Relaxed structures from a DFT study of P substituting for Al at the coincidence interface of Al-terminated θ-CuAl2(001) with Ta-terminated WC-type TaN(0001)

They can include metastable forms and reference structures, such as a clean host or a free molecule. Learned potentials proposed many of the starting structures, and made any amorphous part.

A slab (Al62Cu31N45Ta60), relaxed in r2SCAN with the first 48 atoms held:
198
Lattice="6.0007 6.0007 0 -12.0015 6.0007 0 0 0 35.52" pbc="T T F"
N 1.68 2.054 13.746
N -9.531 5.256 13.701
N -1.928 5.659 13.749
N 5.671 6.046 13.747
N -4.745 6.469 13.737
N -7.523 7.259 13.728
N -5.535 9.249 13.729
N -1.137 2.862 13.8
N -3.934 3.651 13.75
N 3.668 4.057 13.757
N -6.737 4.447 13.77
N 0.883 4.844 13.791
N 2.879 6.842 13.792
N 0.071 7.654 13.776
N -2.721 8.462 13.771
Ta -2.366 4.076 15.233
Ta -5.137 4.861 15.187
Ta -7.973 5.676 15.172
Ta -0.339 6.023 15.22
Ta -10.721 6.429 15.155
Ta -3.154 6.846 15.186
Ta 1.687 8.048 15.224
Ta -8.712 8.436 15.191
Ta -3.969 9.682 15.174
Ta -6.727 10.421 15.196
Ta -1.525 1.22 15.271
Ta 0.488 3.234 15.269
Ta 2.478 5.23 15.32
Ta -5.948 7.657 15.251
Ta -1.124 8.832 15.311
Cu -6.841 4.748 17.242
Cu -3.059 8.53 17.239
Cu -9.945 7.494 17.337
Cu -5.804 11.642 17.342
Cu -2.603 2.602 17.419
Cu -0.912 4.29 17.423
Al -4.739 3.614 17.632
Al -9.335 5.018 17.601
Al -1.927 6.425 17.613
Al -4.758 6.456 17.589
Al 0.818 6.852 17.598
Al -8.035 9.699 17.561
Al -7.471 7.071 17.698
Al -5.394 9.16 17.7
Al -0.283 1.967 17.804
Al 1.44 4.119 17.8
Al 3.557 6.237 17.795
Al -1.16 8.836 18.72
Ta -1.534 1.256 6.513
Ta 0.467 3.257 6.513
Ta -2.331 4.054 6.514
Ta -5.13 4.853 6.507
Ta 2.467 5.257 6.514
Ta -7.932 5.655 6.5
Ta -0.33 6.055 6.515
Ta -10.735 6.457 6.503
Ta -3.13 6.854 6.507
Ta -5.932 7.655 6.5
Ta 1.669 8.055 6.515
Ta -8.734 8.458 6.504
Ta -1.129 8.854 6.508
Ta -3.931 9.655 6.5
Ta -6.734 10.458 6.504
N 1.665 2.059 7.98
N -1.133 2.856 7.989
N -3.932 3.654 7.987
N 3.665 4.058 7.981
N -6.732 4.454 7.979
N 0.868 4.856 7.99
N -9.534 5.257 7.973
N -1.931 5.655 7.987
N 5.665 6.058 7.98
N -4.732 6.455 7.978
N 2.867 6.856 7.99
N -7.534 7.257 7.973
N 0.069 7.655 7.988
N -2.731 8.455 7.979
N -5.534 9.257 7.973
Ta -1.528 1.251 9.416
Ta 0.472 3.252 9.415
Ta -2.326 4.049 9.414
Ta -5.126 4.849 9.405
Ta 2.473 5.251 9.417
Ta -7.927 5.65 9.396
Ta -0.326 6.05 9.416
Ta -10.729 6.452 9.398
Ta -3.125 6.85 9.405
Ta -5.927 7.65 9.397
Ta 1.674 8.05 9.416
Ta -8.729 8.452 9.401
Ta -1.125 8.849 9.409
Ta -3.927 9.65 9.396
Ta -6.729 10.452 9.401
N -9.531 5.253 10.846
N 1.668 2.058 10.859
N -1.13 2.853 10.879
N -3.93 3.651 10.87
N 3.667 4.057 10.863
N -6.73 4.449 10.861
N 0.871 4.853 10.88
N -1.928 5.653 10.87
N 5.666 6.056 10.86
N -4.731 6.454 10.858
N 2.871 6.853 10.88
N -7.53 7.255 10.851
N 0.07 7.653 10.875
N -2.726 8.453 10.862
N -5.531 9.254 10.851
Ta -1.529 1.252 12.337
Ta 0.471 3.251 12.336
Ta -2.327 4.05 12.325
Ta -5.129 4.849 12.31
Ta 2.473 5.251 12.34
Ta -7.926 5.648 12.295
Ta -0.324 6.051 12.329
Ta -10.73 6.453 12.293
Ta -3.126 6.852 12.31
Ta -5.928 7.652 12.303
Ta 1.673 8.048 12.329
Ta -8.728 8.453 12.305
Ta -1.126 8.85 12.333
Ta -3.925 9.65 12.295
Ta -6.73 10.452 12.305
Cu -3.789 1.993 19.335
Cu -0.327 5.444 19.346
Cu -9.16 8.375 19.338
Cu -6.727 10.839 19.311
Cu -6.342 5.274 19.466
Cu -3.557 8.019 19.458
Al -2.283 3.948 19.838
Al -10.619 6.277 19.907
Al -1.497 1.144 20.364
Al 0.534 3.163 20.392
Al -8.641 4.351 20.637
Al -5.531 3.176 20.73
Al 3.404 4.256 20.701
Al -4.255 5.963 20.682
Al 1.572 6.079 20.651
Al -7.408 7.208 20.694
Al -1.45 7.21 20.722
Al -5.466 9.156 20.656
Cu -6.431 11.219 21.65
Cu -3.461 2.205 21.676
Cu -0.536 5.108 21.715
Cu -9.528 8.065 21.686
Cu -3.466 8.216 21.844
Cu -6.497 5.196 21.87
Al 0.413 1.22 22.827
Al 3.436 6.116 22.835
Al -1.487 3.134 22.909
Al 1.485 4.131 22.893
Al -4.398 4.276 22.914
Al -2.526 6.146 22.891
Al 0.469 7.127 22.867
Al -5.532 7.312 22.95
Al -7.524 9.15 22.898
Al -8.559 6.064 23.043
Al -1.403 9.119 22.999
Al -4.508 10.156 23.09
Cu -3.583 2.174 24.037
Cu -9.568 8.109 24.132
Cu -6.587 11.234 24.083
Cu -0.558 5.185 24.245
Cu -6.337 5.317 24.302
Cu -3.468 8.155 24.322
Cu -6.042 8.97 24.88
Al -1.615 1.127 25.218
Al 0.404 3.035 25.153
Al 1.669 5.791 25.225
Al -10.477 6.004 25.166
Al -8.198 4.172 25.343
Al -0.291 7.753 25.35
Cu -2.092 3.559 25.518
Al 3.617 3.933 25.498
Al -2.532 6.105 25.518
Al -7.665 7.131 25.485
Al -4.548 4.186 25.586
Al -4.917 7.134 26.068
Cu 2.094 7.919 26.372
Cu -4.259 9.669 26.41
Cu -6.481 11.246 26.625
Cu -9.766 7.917 26.677
Cu -6.412 5.333 26.903
Al -0.75 4.816 27.104
Al -0.191 1.843 27.544
Al -6.503 8.94 27.474
Al 1.777 4.091 27.555
Al 3.525 6.183 27.648
Al -1.605 7.376 27.777
Al -5.538 3.226 27.911
Al -10.466 5.666 27.91
Al -3.684 5.508 28.013
Al 0.935 6.595 28.043
Al -2.594 3.022 28.115
Al -2.221 10.097 28.051
Al -8.17 6.864 28.196
Al -3.966 8.293 28.6
Al -5.864 6.717 29.153

A slab (Al61Cu31N45PTa60), relaxed in r2SCAN with the first 48 atoms held:
198
Lattice="6.0007 6.0007 0 -12.0015 6.0007 0 0 0 35.52" pbc="T T F"
N 1.68 2.054 13.746
N -9.531 5.256 13.701
N -1.928 5.659 13.749
N 5.671 6.046 13.747
N -4.745 6.469 13.737
N -7.523 7.259 13.728
N -5.535 9.249 13.729
N -1.137 2.862 13.8
N -3.934 3.651 13.75
N 3.668 4.057 13.757
N -6.737 4.447 13.77
N 0.883 4.844 13.791
N 2.879 6.842 13.792
N 0.071 7.654 13.776
N -2.721 8.462 13.771
Ta -2.366 4.076 15.233
Ta -5.137 4.861 15.187
Ta -7.973 5.676 15.172
Ta -0.339 6.023 15.22
Ta -10.721 6.429 15.155
Ta -3.154 6.846 15.186
Ta 1.687 8.048 15.224
Ta -8.712 8.436 15.191
Ta -3.969 9.682 15.174
Ta -6.727 10.421 15.196
Ta -1.525 1.22 15.271
Ta 0.488 3.234 15.269
Ta 2.478 5.23 15.32
Ta -5.948 7.657 15.251
Ta -1.124 8.832 15.311
Cu -6.841 4.748 17.242
Cu -3.059 8.53 17.239
Cu -9.945 7.494 17.337
Cu -5.804 11.642 17.342
Cu -2.603 2.602 17.419
Cu -0.912 4.29 17.423
Al -4.739 3.614 17.632
Al -9.335 5.018 17.601
Al -1.927 6.425 17.613
Al -4.758 6.456 17.589
Al 0.818 6.852 17.598
Al -8.035 9.699 17.561
Al -7.471 7.071 17.698
Al -5.394 9.16 17.7
Al -0.283 1.967 17.804
Al 1.44 4.119 17.8
Al 3.557 6.237 17.795
Al -1.16 8.836 18.72
P 5.603 6.133 4.667
Ta -1.573 1.296 6.489
Ta 0.475 3.256 6.509
Ta -2.344 4.07 6.521
Ta -5.135 4.857 6.511
Ta 2.466 5.25 6.512
Ta -7.921 5.654 6.512
Ta -0.322 6.047 6.514
Ta -10.701 6.461 6.476
Ta -3.133 6.858 6.505
Ta -5.931 7.646 6.512
Ta 1.654 8.068 6.522
Ta -8.718 8.443 6.517
Ta -1.134 8.856 6.506
Ta -3.924 9.649 6.507
Ta -6.738 10.426 6.476
N 5.663 6.061 7.941
N 1.669 2.062 7.986
N -1.135 2.869 7.995
N -3.936 3.658 7.992
N 3.663 4.055 7.987
N -6.731 4.452 7.985
N 0.873 4.851 7.977
N -9.525 5.249 7.981
N -1.932 5.659 7.988
N -4.73 6.454 7.984
N 2.855 6.858 7.996
N -7.53 7.254 7.984
N 0.065 7.656 7.99
N -2.734 8.459 7.977
N -5.528 9.249 7.981
Ta -1.53 1.253 9.407
Ta 0.472 3.251 9.412
Ta -2.326 4.051 9.418
Ta -5.126 4.849 9.41
Ta 2.473 5.251 9.414
Ta -7.926 5.649 9.403
Ta -0.326 6.05 9.415
Ta -10.731 6.452 9.388
Ta -3.125 6.85 9.407
Ta -5.926 7.65 9.404
Ta 1.673 8.05 9.419
Ta -8.728 8.452 9.407
Ta -1.125 8.848 9.411
Ta -3.927 9.65 9.398
Ta -6.729 10.454 9.391
N -9.532 5.254 10.848
N 1.666 2.057 10.858
N -1.13 2.853 10.877
N -3.93 3.651 10.873
N 3.668 4.059 10.862
N -6.73 4.448 10.864
N 0.872 4.852 10.879
N -1.927 5.654 10.871
N 5.666 6.057 10.853
N -4.73 6.454 10.861
N 2.871 6.853 10.879
N -7.53 7.255 10.857
N 0.07 7.652 10.876
N -2.726 8.454 10.863
N -5.532 9.255 10.852
Ta -1.528 1.252 12.334
Ta 0.471 3.251 12.335
Ta -2.326 4.049 12.325
Ta -5.129 4.849 12.312
Ta 2.473 5.251 12.339
Ta -7.926 5.649 12.297
Ta -0.324 6.051 12.329
Ta -10.731 6.454 12.29
Ta -3.125 6.853 12.312
Ta -5.928 7.652 12.305
Ta 1.673 8.048 12.33
Ta -8.729 8.454 12.305
Ta -1.126 8.85 12.334
Ta -3.925 9.65 12.296
Ta -6.73 10.453 12.302
Cu -3.778 1.967 19.346
Cu -9.139 8.402 19.313
Cu -6.73 10.836 19.302
Cu -6.319 5.253 19.448
Cu -0.329 5.449 19.379
Cu -3.534 7.997 19.463
Al -2.279 3.939 19.866
Al -10.615 6.298 19.878
Al -1.497 1.15 20.362
Al 0.533 3.183 20.4
Al -7.381 7.205 20.649
Al -5.446 9.16 20.635
Al -2.672 10.322 20.617
Al -5.53 3.123 20.727
Al 3.378 4.31 20.682
Al -4.257 5.976 20.684
Al 1.522 6.136 20.763
Al -1.471 7.202 20.783
Cu -9.511 8.091 21.624
Cu -6.422 11.232 21.626
Cu -3.436 2.21 21.708
Cu -0.548 5.128 21.771
Cu -6.515 5.172 21.82
Cu -3.502 8.165 21.869
Al 0.442 1.267 22.751
Al -4.387 4.246 22.826
Al -7.428 9.155 22.806
Al 1.54 4.192 22.908
Al -8.585 6.072 22.947
Al 3.485 6.171 22.89
Al -1.442 3.15 22.978
Al -5.55 7.23 22.999
Al 0.442 7.173 23.046
Al -1.486 9.102 22.988
Al -2.538 6.12 23.058
Al -4.502 10.159 23.079
Cu -9.467 8.174 24.035
Cu -6.516 11.286 24.044
Cu -3.504 2.249 24.086
Cu -6.391 5.096 24.201
Cu -0.456 5.146 24.283
Cu -3.552 8.157 24.372
Cu -5.991 8.97 24.897
Al -10.525 6.235 25.095
Al 0.567 3.011 25.209
Al 3.63 4.115 25.188
Al -8.56 4.298 25.274
Al 1.676 5.998 25.317
Al -7.62 7.044 25.315
Al -1.581 1.115 25.421
Al -4.212 4.477 25.46
Al -0.181 8.581 25.471
Cu -1.904 3.652 25.649
Al -2.133 6.529 25.675
Al -4.983 6.987 26.134
Cu -3.775 2.163 26.392
Cu -6.302 11.14 26.543
Cu -6.419 5.022 26.586
Cu -9.476 7.953 26.722
Cu -4.341 9.282 26.784
Al -0.24 4.857 27.041
Al -6.947 8.927 27.337
Al 0.163 1.558 27.517
Al 2.441 4.274 27.517
Al -10.1 5.558 27.663
Al -2.825 5.072 27.894
Al -2.046 9.747 27.892
Al -0.95 7.234 28.044
Al -5.125 3.297 28.111
Al -7.742 6.57 28.132
Al -2.105 2.582 28.162
Al 1.649 6.636 28.173
Al -3.562 7.592 28.426
Al -5.39 5.776 28.894

A slab (Al61Cu31N45PTa60), relaxed in r2SCAN with the first 48 atoms held:
198
Lattice="6.0007 6.0007 0 -12.0015 6.0007 0 0 0 35.52" pbc="T T F"
N 1.68 2.054 13.746
N -9.531 5.256 13.701
N -1.928 5.659 13.749
N 5.671 6.046 13.747
N -4.745 6.469 13.737
N -7.523 7.259 13.728
N -5.535 9.249 13.729
N -1.137 2.862 13.8
N -3.934 3.651 13.75
N 3.668 4.057 13.757
N -6.737 4.447 13.77
N 0.883 4.844 13.791
N 2.879 6.842 13.792
N 0.071 7.654 13.776
N -2.721 8.462 13.771
Ta -2.366 4.076 15.233
Ta -5.137 4.861 15.187
Ta -7.973 5.676 15.172
Ta -0.339 6.023 15.22
Ta -10.721 6.429 15.155
Ta -3.154 6.846 15.186
Ta 1.687 8.048 15.224
Ta -8.712 8.436 15.191
Ta -3.969 9.682 15.174
Ta -6.727 10.421 15.196
Ta -1.525 1.22 15.271
Ta 0.488 3.234 15.269
Ta 2.478 5.23 15.32
Ta -5.948 7.657 15.251
Ta -1.124 8.832 15.311
Cu -6.841 4.748 17.242
Cu -3.059 8.53 17.239
Cu -9.945 7.494 17.337
Cu -5.804 11.642 17.342
Cu -2.603 2.602 17.419
Cu -0.912 4.29 17.423
Al -4.739 3.614 17.632
Al -9.335 5.018 17.601
Al -1.927 6.425 17.613
Al -4.758 6.456 17.589
Al 0.818 6.852 17.598
Al -8.035 9.699 17.561
Al -7.471 7.071 17.698
Al -5.394 9.16 17.7
Al -0.283 1.967 17.804
Al 1.44 4.119 17.8
Al 3.557 6.237 17.795
Al -1.16 8.836 18.72
Ta -1.534 1.257 6.513
Ta 0.467 3.257 6.513
Ta -2.331 4.055 6.514
Ta -5.13 4.853 6.507
Ta 2.467 5.257 6.514
Ta -7.932 5.655 6.5
Ta -0.331 6.055 6.515
Ta -10.735 6.458 6.503
Ta -3.13 6.854 6.507
Ta -5.932 7.655 6.5
Ta 1.669 8.055 6.515
Ta -8.735 8.458 6.504
Ta -1.129 8.854 6.508
Ta -3.931 9.655 6.5
Ta -6.734 10.458 6.504
N 1.665 2.059 7.98
N -1.133 2.856 7.989
N -3.932 3.654 7.987
N 3.665 4.059 7.981
N -6.732 4.454 7.979
N 0.867 4.856 7.99
N -9.534 5.257 7.973
N -1.931 5.655 7.987
N 5.665 6.059 7.98
N -4.732 6.455 7.978
N 2.867 6.856 7.99
N -7.534 7.258 7.973
N 0.069 7.655 7.988
N -2.731 8.455 7.979
N -5.534 9.258 7.973
Ta -1.528 1.251 9.416
Ta 0.472 3.252 9.416
Ta -2.326 4.05 9.414
Ta -5.126 4.849 9.405
Ta 2.473 5.252 9.417
Ta -7.927 5.65 9.396
Ta -0.326 6.05 9.416
Ta -10.729 6.452 9.398
Ta -3.126 6.85 9.405
Ta -5.927 7.651 9.397
Ta 1.674 8.05 9.416
Ta -8.729 8.453 9.401
Ta -1.125 8.849 9.409
Ta -3.927 9.65 9.396
Ta -6.729 10.452 9.401
N -9.531 5.253 10.846
N 1.667 2.058 10.859
N -1.13 2.853 10.879
N -3.93 3.651 10.87
N 3.667 4.057 10.863
N -6.73 4.449 10.861
N 0.871 4.853 10.88
N -1.928 5.653 10.87
N 5.666 6.056 10.859
N -4.731 6.454 10.858
N 2.87 6.853 10.88
N -7.53 7.255 10.851
N 0.07 7.653 10.875
N -2.726 8.454 10.861
N -5.532 9.254 10.851
Ta -1.529 1.252 12.337
Ta 0.471 3.252 12.337
Ta -2.327 4.05 12.325
Ta -5.129 4.849 12.311
Ta 2.473 5.251 12.34
Ta -7.926 5.649 12.295
Ta -0.324 6.051 12.329
Ta -10.731 6.453 12.293
Ta -3.126 6.853 12.311
Ta -5.928 7.652 12.303
Ta 1.673 8.048 12.329
Ta -8.728 8.453 12.305
Ta -1.126 8.851 12.333
Ta -3.925 9.65 12.295
Ta -6.73 10.452 12.305
Cu -3.75 1.938 19.346
Cu -9.147 8.414 19.322
Cu -6.702 10.841 19.339
Cu -6.284 5.239 19.43
Cu -0.302 5.46 19.363
Cu -3.557 7.988 19.453
Al -2.25 3.917 19.834
Al -10.598 6.294 19.906
Al -1.463 1.112 20.394
Al 0.561 3.169 20.384
Al -7.415 7.163 20.635
Al -2.684 10.294 20.625
Al -5.48 3.133 20.697
Al -4.229 5.904 20.676
Al 1.586 6.091 20.749
Al -5.48 9.111 20.672
Al 3.459 4.248 20.762
Al -1.447 7.217 20.769
Cu -3.407 2.183 21.705
Cu -0.505 5.108 21.727
Cu -9.508 8.066 21.65
Cu -6.37 11.195 21.721
Cu -6.486 5.132 21.785
Cu -3.497 8.13 21.843
Al 0.457 1.255 22.852
Al -4.402 4.143 22.941
Al 1.577 4.168 22.896
Al -8.542 6.035 22.93
Al 3.562 6.12 22.946
Al -5.518 7.155 22.926
Al -7.362 9.111 22.918
Al -1.437 3.139 22.96
Al -2.521 6.056 22.967
Al 0.455 7.242 22.991
Al -1.524 9.132 22.994
Al -4.429 10.1 23.132
Cu -3.47 2.107 24.11
Cu -9.424 8.15 24.066
Cu -6.487 5.106 24.193
Cu -0.432 5.174 24.173
Cu -6.439 11.184 24.188
Cu -3.58 8.068 24.38
Al -4.174 5.743 25.03
Al -10.315 6.144 25.066
Al -1.402 7.26 25.128
Al 0.562 3.131 25.209
Al 3.532 4.177 25.219
Al -7.26 7.301 25.158
Al -1.394 1.328 25.29
Al 1.642 6.068 25.309
Al -5.434 3.114 25.355
Cu -2.338 3.963 25.351
Al -2.308 10.019 25.578
Cu -4.878 9.733 25.736
Cu -3.538 2.05 26.6
Cu -6.12 5.284 26.586
Cu -9.21 8.021 26.624
Al -0.584 5.222 26.713
Cu -6.226 11.508 26.673
Al -4.957 7.502 26.844
Al -3.271 5.147 27.439
Al -6.997 9.355 27.355
Al 1.836 4.112 27.488
Al 0.474 1.668 27.563
Al -9.811 5.578 27.599
Al 3.685 6.083 27.585
Al -1.321 7.74 27.741
Al -1.672 3.008 27.785
Cu -3.445 9.171 27.753
Al -7.441 6.942 28.018
Al -5.109 3.3 28.122
Al 1.14 6.617 28.111
Al -7.536 4.362 28.508
P -3.44 7.14 28.851
Al -5.387 5.694 29.157

A slab (Al61Cu31N45PTa60), relaxed in r2SCAN with the first 48 atoms held:
198
Lattice="6.0007 6.0007 0 -12.0015 6.0007 0 0 0 35.52" pbc="T T F"
N 1.68 2.054 13.746
N -9.531 5.256 13.701
N -1.928 5.659 13.749
N 5.671 6.046 13.747
N -4.745 6.469 13.737
N -7.523 7.259 13.728
N -5.535 9.249 13.729
N -1.137 2.862 13.8
N -3.934 3.651 13.75
N 3.668 4.057 13.757
N -6.737 4.447 13.77
N 0.883 4.844 13.791
N 2.879 6.842 13.792
N 0.071 7.654 13.776
N -2.721 8.462 13.771
Ta -2.366 4.076 15.233
Ta -5.137 4.861 15.187
Ta -7.973 5.676 15.172
Ta -0.339 6.023 15.22
Ta -10.721 6.429 15.155
Ta -3.154 6.846 15.186
Ta 1.687 8.048 15.224
Ta -8.712 8.436 15.191
Ta -3.969 9.682 15.174
Ta -6.727 10.421 15.196
Ta -1.525 1.22 15.271
Ta 0.488 3.234 15.269
Ta 2.478 5.23 15.32
Ta -5.948 7.657 15.251
Ta -1.124 8.832 15.311
Cu -6.841 4.748 17.242
Cu -3.059 8.53 17.239
Cu -9.945 7.494 17.337
Cu -5.804 11.642 17.342
Cu -2.603 2.602 17.419
Cu -0.912 4.29 17.423
Al -4.739 3.614 17.632
Al -9.335 5.018 17.601
Al -1.927 6.425 17.613
Al -4.758 6.456 17.589
Al 0.818 6.852 17.598
Al -8.035 9.699 17.561
Al -7.471 7.071 17.698
Al -5.394 9.16 17.7
Al -0.283 1.967 17.804
Al 1.44 4.119 17.8
Al 3.557 6.237 17.795
Al -1.16 8.836 18.72
Ta -1.534 1.257 6.513
Ta 0.467 3.257 6.513
Ta -2.331 4.054 6.514
Ta -5.13 4.853 6.507
Ta 2.467 5.257 6.514
Ta -7.932 5.655 6.5
Ta -0.33 6.055 6.515
Ta -10.735 6.457 6.503
Ta -3.13 6.854 6.507
Ta -5.932 7.655 6.5
Ta 1.669 8.055 6.515
Ta -8.734 8.458 6.503
Ta -1.129 8.854 6.508
Ta -3.931 9.655 6.5
Ta -6.734 10.458 6.504
N 1.665 2.059 7.98
N -1.133 2.856 7.989
N -3.932 3.654 7.987
N 3.665 4.058 7.981
N -6.732 4.454 7.979
N 0.868 4.856 7.99
N -9.534 5.257 7.973
N -1.931 5.655 7.987
N 5.665 6.058 7.98
N -4.732 6.455 7.978
N 2.867 6.856 7.99
N -7.534 7.257 7.973
N 0.069 7.655 7.988
N -2.731 8.455 7.979
N -5.534 9.258 7.973
Ta -1.528 1.251 9.416
Ta 0.472 3.252 9.415
Ta -2.326 4.049 9.414
Ta -5.126 4.849 9.405
Ta 2.473 5.251 9.417
Ta -7.927 5.65 9.395
Ta -0.326 6.05 9.416
Ta -10.729 6.452 9.398
Ta -3.125 6.85 9.405
Ta -5.927 7.65 9.397
Ta 1.674 8.05 9.416
Ta -8.729 8.452 9.401
Ta -1.125 8.849 9.409
Ta -3.927 9.65 9.396
Ta -6.729 10.452 9.401
N -9.531 5.253 10.846
N 1.668 2.058 10.859
N -1.13 2.853 10.879
N -3.93 3.651 10.87
N 3.667 4.057 10.863
N -6.73 4.449 10.861
N 0.871 4.853 10.88
N -1.928 5.653 10.87
N 5.666 6.056 10.86
N -4.731 6.454 10.858
N 2.871 6.853 10.88
N -7.53 7.255 10.851
N 0.07 7.653 10.875
N -2.726 8.453 10.861
N -5.532 9.254 10.851
Ta -1.529 1.252 12.337
Ta 0.471 3.251 12.336
Ta -2.327 4.05 12.325
Ta -5.129 4.849 12.31
Ta 2.473 5.251 12.34
Ta -7.926 5.649 12.295
Ta -0.324 6.051 12.329
Ta -10.731 6.453 12.293
Ta -3.126 6.852 12.31
Ta -5.928 7.651 12.303
Ta 1.673 8.048 12.33
Ta -8.728 8.453 12.305
Ta -1.126 8.85 12.333
Ta -3.925 9.65 12.295
Ta -6.73 10.452 12.305
Cu -3.781 1.998 19.339
Cu -0.321 5.443 19.335
Cu -9.155 8.357 19.341
Cu -6.723 10.837 19.306
Cu -6.348 5.256 19.471
Cu -3.56 7.997 19.466
Al -2.264 3.935 19.87
Al -10.606 6.255 19.907
Al -1.491 1.135 20.362
Al 0.553 3.138 20.376
Al 1.602 6.051 20.62
Al -5.486 9.126 20.644
Al -2.657 10.327 20.639
Al -5.527 3.16 20.737
Al 3.43 4.219 20.71
Al -4.291 5.958 20.703
Al -7.406 7.184 20.71
Al -1.449 7.202 20.713
Cu -6.421 11.209 21.642
Cu -3.462 2.18 21.69
Cu -0.521 5.076 21.685
Cu -9.518 8.044 21.696
Cu -6.504 5.161 21.876
Cu -3.485 8.185 21.86
Al 0.425 1.201 22.837
Al -2.512 6.102 22.845
Al 3.45 6.096 22.829
Al 0.473 7.11 22.806
Al -1.486 3.112 22.906
Al 1.512 4.109 22.866
Al -4.408 4.242 22.943
Al -7.494 9.121 22.919
Al -8.56 6.03 23.029
Al -5.541 7.232 23.039
Al -1.444 9.097 23.03
Al -4.515 10.15 23.031
Cu -3.607 2.123 24.067
Cu -6.576 11.219 24.078
Cu -0.521 5.171 24.201
Cu -9.532 8.066 24.152
Cu -6.445 5.146 24.302
Cu -3.502 8.132 24.325
Cu -5.954 8.997 24.897
Al 0.429 2.993 25.119
Al -10.414 5.913 25.145
Al -1.581 1.113 25.21
Al 1.76 5.736 25.2
Al -0.213 7.56 25.319
Al -2.579 6.04 25.449
Al -7.564 7.11 25.428
Cu -2.087 3.553 25.452
Al 3.701 3.906 25.514
Al -4.521 4.156 25.62
Al -1.976 9.709 25.644
Al -4.843 7.189 26.176
Cu 2.116 7.885 26.431
Cu -4.235 9.677 26.549
Cu -9.649 7.894 26.68
Cu -6.403 11.305 26.652
Cu -6.381 5.323 26.773
Al -0.638 4.874 26.878
Al -0.182 1.898 27.544
Al 1.82 4.077 27.534
Al -6.528 9.011 27.526
Al 3.544 6.191 27.644
Al -5.804 3.089 27.728
Al -1.844 7.337 27.655
Al -10.308 5.809 27.872
Al -2.6 3.283 27.964
Al 0.902 6.56 28.067
Al -7.835 6.82 28.187
Al -4.173 5.451 28.28
Al -2.508 9.893 28.395
Al -4.268 8.014 28.805
P -6.526 4.996 29.18
